Computed values

Pd3Se4 (C2/m), (001) surface, 11.1 Å film
functional: rMS-RPBEl
remark: doubtful: it includes the strain energy of another functional's geometry
surface energy: 0.74 J/m²

Ti5Co4Cu (P4/mmm), (110) surface, 8.3 Å film
functional: DFT (PBEsol)
surface energy: 1.95 J/m²